- alpha-Al$_2$O$_3$, (C$_{\mathrm{O}}$ + N$_{\mathrm{O}}$) complex, charge -1, C1 symmetry: RPBE at r²SCAN's lattice C-N bond distance at the defect site 1.823 angstrom, average distance between the defect N atom and 2 neighboring Al atoms 1.849 angstrom
- beta-N$_4$Si$_3$, (C$_{\mathrm{Si}}$ + Mg$_{\mathrm{Si}}$) complex, charge 0, C1 symmetry: RPBE at r²SCAN's lattice (remark: further local modes may be missing) defect bond length d_C-N (shortest) 1.320 angstrom
- monoclinic HfO$_2$ (P2$_1$/c), (C$_{\mathrm{O}}$ + N$_{\mathrm{O}}$) complex, charge +3, at a 3-fold site of O, C1 symmetry: RPBE at r²SCAN's lattice C-N bond distance at the defect site 1.191 angstrom